{"formula": "CsVS2", "sg": "C2/c, no. 15", "case": "uniaxial strain ε = -2% along [010]", "xc": "PBEsol+DMFT", "max. long-lived d moment (PM state) [μ_B]": 0.778, "highest instantaneous on-site magnetic moment of the d electrons [μ_B]": 1.845, "m*/m_band": 1.994}
{"formula": "Ba2ZrPdO6", "sg": "Fm-3m, no. 225", "xc": "PBEsol+DMFT", "max. long-lived d moment (PM state) [μ_B]": 0.000, "highest instantaneous on-site magnetic moment of the d electrons [μ_B]": 1.103}
{"formula": "Y2VCu3", "sg": "R-3m", "case": "on the lattice of Y2VIr3", "xc": "PBEsol+DMFT", "max. long-lived d moment (PM state) [μ_B]": 2.747, "highest instantaneous on-site magnetic moment of the d electrons [μ_B]": 3.128}
{"formula": "RuAl2", "sg": "Fddd", "xc": "PBEsol+DMFT", "max. long-lived d moment (PM state) [μ_B]": 0.027, "highest instantaneous on-site magnetic moment of the d electrons [μ_B]": 1.403}
{"formula": "VZrCN", "sg": "I41md, no. 109", "case": "in the VNbCN lattice", "xc": "PBEsol+DMFT", "max. long-lived d moment (PM state) [μ_B]": 0.410, "highest instantaneous on-site magnetic moment of the d electrons [μ_B]": 1.799, "m*/m_band": 1.387}
{"formula": "PtPdSe4", "sg": "P21/c, no. 14", "xc": "PBEsol+DMFT", "max. long-lived d moment (PM state) [μ_B]": 0.000, "highest instantaneous on-site magnetic moment of the d electrons [μ_B]": 0.811}
{"formula": "Co5Pd", "sg": "P-3m1, no. 164", "case": "15 GPa", "xc": "PBEsol+DMFT", "max. long-lived d moment (PM state) [μ_B]": 0.904, "highest instantaneous on-site magnetic moment of the d electrons [μ_B]": 1.656, "m*/m_band": 2.193}
{"formula": "WCoPt", "sg": "Imm2, no. 44", "xc": "PBEsol+DMFT", "max. long-lived d moment (PM state) [μ_B]": 0.289, "highest instantaneous on-site magnetic moment of the d electrons [μ_B]": 1.486, "m*/m_band": 1.367}